{"compound": "Al-rich antiphase boundary on (1 0 0) with displacement vector 1/2[1 -1 0] in L12 Al3Sc", "method": "PBEsol + Landauer transport", "remark": "the same calculation in r2SCAN missed its lab check on pure metals' clean boundaries", "specific resistance [fΩ m²]": 1.38, "mean electron reflection probability [%]": 44.5, "Landauer conductance per area [×10¹⁵ S/m²]": 0.3232}
{"compound": "zinc-blende InAs", "space_group": "F-43m, No. 216", "system": "H substituting for As, charge state +2, off-site H (interstitial–vacancy-like), free-carrier scattering neglected, defect concentration 1×10²⁰ cm⁻³", "method": "PBEsol (partly with r2SCAN force constants) + T-matrix and Boltzmann transport", "remark": "the same calculation in r2SCAN missed its lab check on dopants that give free carriers; the defect's scattering is probably a little low; the host's gap nearly or wholly closes in this functional", "mean phonon-defect scattering rate (0.5 THz) [ns⁻¹]": 1.3, "mean phonon-defect scattering rate (1 THz) [ns⁻¹]": 68, "mean phonon-defect scattering rate (1.5 THz) [ns⁻¹]": 81, "mean phonon-defect scattering rate (2 THz) [ns⁻¹]": 74}
{"compound": "amorphous In-Ga-Zn oxide (In:Ga:Zn = 4:2:3)", "system": "O atom (bonded to 2 In and 1 Zn at 1.80 to 2.14 Å), defect-free, quenched sample 1", "method": "r²SCAN", "remark": "such values missed their lab check; a learned potential made the glass", "quadrupole coupling C_Q of ¹⁷O [MHz]": 5.70, "field-gradient asymmetry η": 0.49}
{"compound": "unsupported MgO(210) film (NaCl structure, Fm-3m, 16 cation layers)", "system": "clean slab", "method": "one-shot HSE06 on r2SCAN+rVV10 orbitals and geometries", "remark": "not checked against measurements; the k-mesh can miss a band edge", "ionisation energy (mean of both faces) [eV]": 6.40, "electron affinity (mean of both faces) [eV]": 1.64, "calculated band gap (counting any surface states) [eV]": 4.8}
{"compound": "Si_N in free-standing monolayer h-BN", "method": "rev-vdW-DF2", "remark": "such values missed their lab check", "transition level above valence band (+1/0) [eV]": -0.20, "transition level relative to the vacuum level (+1/0) [eV]": -6.17, "transition level above valence band (0/-1) [eV]": 2.38, "transition level relative to the vacuum level (0/-1) [eV]": -3.60}
{"compound": "rhenium cluster (n = 6) on a bare alpha-phase Al2O3(0001) substrate", "system": "adsorbed without reacting with the surface", "method": "HSE06+D3(BJ)//r2SCAN+rVV10", "remark": "the same calculation in r2SCAN+rVV10 missed its lab check; the flat form isn't level", "energy of the heaped or upright form less the flat-lying form [eV]": 0.89}
{"compound": "amorphous HfO2 with 6.7×10¹⁴ OH/cm²", "system": "reaction Hf(NEtMe)4 → HfC12H32N4(H)* (in which the surface's O-H bond parts, with what it took from the surface in brackets; Hf(NEtMe)4 = tetrakis(ethylmethylamido)hafnium) at a full inhibitor layer of (dimethylamino)trimethylsilane (bound by SiMe3(NMe2) + H* → SiC3H9* + C2H7N; 2.5 per nm²), less one molecule per cell,, supercell area of 1.19 nm²", "method": "rev-vdW-DF2//r2SCAN+rVV10", "remark": "not checked against measurements; a product has no bond to the surface, and might desorb; one patch of a glass that a learned potential made", "reaction energy (from the separated reactants to the adsorbed products) [eV]": -0.84}
{"compound": "Cu substituting for Ni at the (110) twin boundary in MnP-type NiSi", "system": "2.94 solute atoms per nm²", "method": "LAK + Landauer transport", "remark": "the same calculation in r2SCAN missed its lab check on pure metals' clean boundaries; may not be converged", "specific resistance added to the clean boundary's [fΩ m²]": -0.11, "specific resistance [fΩ m²]": 1.07, "mean electron reflection probability [%]": 39.2, "Landauer conductance per area [×10¹⁵ S/m²]": 0.3645}
{"compound": "cubic GaSb", "space_group": "F-43m, No. 216", "system": "intrinsic SF on (111), compressed by 3% perpendicular to the plane, with the work term for that constant stress included, periodic images 48 Å apart", "method": "r²SCAN", "remark": "not checked against measurements; a shift away from the gap comes only from the repetition", "calculated band gap narrowing [eV]": 0.091, "valence band edge relative to the perfect crystal's [eV]": -0.006, "conduction band edge relative to the perfect crystal's [eV]": -0.096}
{"compound": "V_O with added N near the a-HfO2/a-InGa3Zn2O8 interface", "system": "2.5 Å into the a-InGa3Zn2O8 from interface 1", "method": "HISS", "remark": "one site in one model; a metastable level in HSE06; the glass itself may hold the carrier; includes a wider rearrangement of the stack; the same calculation in HSE06 missed its lab check", "transition level above valence band of amorphous InGa3Zn2O8 (+3/+2) [eV]": 2.91}
{"compound": "NH2/H-terminated Si(100)-(2×1) (one of each per dimer, all NH2 on the same side of the dimer row)", "system": "band of the bend of NH bonded to Mo and Si (the lower in wavenumber of 2 such; one mode per cell) at the reacting site after the step N-H* + MoO2Cl2 → N-MoO2Cl* + HCl, simulation cell of 1.2 nm²", "method": "GGA-PBEsol", "remark": "not checked against measurements; the product may have lower forms; rough, from few k-points", "infrared intensity (per cell, summed over both in-plane directions) [km/mol]": 81}
{"compound": "amorphous WO3 with 4.1 OH per nm² (a model of tungsten's native oxide)", "system": "reaction [C2H5O]* + MoO2Cl2 → Cl* + [C2H5O]MoO2Cl at a full inhibitor layer of ethanol (bound by EtOH + OH* → C2H5O* + H2O; 3.4 per nm²), less one molecule per cell,, 1.46 nm² cell", "method": "ωB97M-V//r2SCAN+rVV10", "remark": "not checked against measurements; one patch of a glass that a learned potential made", "reaction energy (from the separated reactants to the adsorbed products) [eV]": -0.54, "reaction energy (from the separated reactants to the separated products) [eV]": 0.37}
{"compound": "wurtzite AlN", "space_group": "P63mc, No. 186", "system": "Fe substituting for Al, charge q = 0, 2S = 5, n_def = 1×10²⁰ cm⁻³, direction-averaged", "method": "PBEsol (partly with r2SCAN force constants) + T-matrix and Boltzmann transport", "remark": "the same calculation in r2SCAN missed its lab check; leaves out scattering by the defect's spin or reorientation", "lattice thermal conductivity at 300 K (free paths limited by boundaries to 20 nm) [W/(m K)]": 29.4, "lattice thermal conductivity at 300 K (free paths limited by boundaries to 100 nm) [W/(m K)]": 63.2, "lattice thermal conductivity at 300 K (free paths limited by boundaries to 1000 nm) [W/(m K)]": 112}
{"compound": "hexagonal BeO", "space_group": "P63mc, No. 186", "system": "(0001) I1 intrinsic stacking fault, 2% in-plane biaxial compression", "method": "LDA on r2SCAN geometries", "step in an electron's potential energy across the fault (going towards the cation face) [eV]": -0.100}
{"compound": "amorphous SiBCN containing 8 atomic percent hydrogen (modeled as Si28B24N54C8H10)", "system": "reaction B-C + HF → B-F + H-C of one molecule with one B-C bond, at one 1.61 Å bond picked as typical, with the attacked B bonded to 2 N and 1 C, and the leaving C to 1 B and 3 Si at angles of 102°, 110° and 132° to the bond, before the molecule comes", "method": "r2SCAN+rVV10", "remark": "the glass is a bond-switching model", "Bader charge of the attacked B [e]": 2.17, "Bader charge of the leaving C [e]": -2.74}
{"compound": "wurtzite GaN with 4.17% Mg and 2.08% Ta on the cation sublattice", "system": "unstressed, disorder represented by a single Ga45Mg2TaN48 quasirandom cell", "method": "r2SCAN+rVV10", "remark": "not checked against measurements", "lattice constant a [Å]": 3.191, "lattice constant c [Å]": 5.183}